wurtzite ZnO, Ru replacing Zn, net spin moment: 4 μB for charge +2, 5 μB for charge +1, metastable defect configuration for charge +2 by DD-r2SCAN (remark: a lower electronic state was found; one vibration describes it poorly; such values missed their lab check) → Huang Rhys factor (charge +2, from the geometry of charge +1) 38, effective phonon energy (charge +2, along the +2/+1 configuration coordinate) 40 meV, Huang Rhys factor (charge +1, from the geometry of charge +2) 53, effective phonon energy (charge +1, along the +2/+1 configuration coordinate) 38 meV
α-quartz SiO₂ [No. 154], interstitial H neighboring P replacing Si, net magnetization 0 μB (q = 0), 1 μB (q = -1) by HISS (remark: one charge is never the lowest (negative U); one vibration describes it poorly; from an extrapolated curve; such values missed their lab check) → Huang Rhys factor (charge -1, from the geometry of charge 0) 100
orthorhombic HfO₂ (hafnium oxide) [No. 29], O self-interstitial, net spin moment: 0 μB for charge +2, 1 μB for charge +1, metastable defect configuration for charge +2 by HISS (remark: a lower electronic state was found; one charge is never the lowest (negative U); one vibration describes it poorly; such values missed their lab check) → Huang Rhys factor (charge +2, from the geometry of charge +1) 35, effective phonon energy (charge +2, along the +2/+1 configuration coordinate) 61 meV, Huang Rhys factor (charge +1, from the geometry of charge +2) 170, effective phonon energy (charge +1, along the +2/+1 configuration coordinate) 28 meV
4H-SiC [No. 186], Si monovacancy neighboring Sc replacing Si, Si(k) and Si(k) sites, total magnetization 2 μ_B (q = -1) and 3 μ_B (q = -2), metastable structure at q = -2 by HISS (remark: the same atoms are lower as another defect; the spin is unsure; a lower electronic state was found; the pair isn't bound at some charges; one vibration describes it poorly; such values missed their lab check) → Huang Rhys factor (charge -1, from the geometry of charge -2) 4.5, effective phonon energy (charge -1, along the -1/-2 configuration coordinate) 39 meV, Huang Rhys factor (charge -2, from the geometry of charge -1) 53, effective phonon energy (charge -2, along the -1/-2 configuration coordinate) 40 meV
alpha-Al₂O₃ [No. 167], interstitial H neighboring Mg replacing Al, net spin moment: 0 μB for charge 0, 1 μB for charge -1, metastable defect configuration for charge 0 by r²SCAN (remark: one charge is never the lowest (negative U); one vibration describes it poorly; from an extrapolated curve; such values missed their lab check) → Huang Rhys factor (charge -1, from the geometry of charge 0) 59
beta-Si₃N₄, interstitial H neighboring Ge replacing Si, net magnetization 0 μB (q = +1), 1 μB (q = 0) by DD-r2SCAN (remark: it has rearranged away from the named sites; one charge is never the lowest (negative U); one vibration describes it poorly; such values missed their lab check) → Huang Rhys factor (charge +1, from the geometry of charge 0) 69, effective phonon energy (charge +1, along the +1/0 configuration coordinate) 46 meV, effective phonon energy (charge 0, along the +1/0 configuration coordinate) 42 meV, emission width at 0 K (hole capture at charge 0) 0.43 eV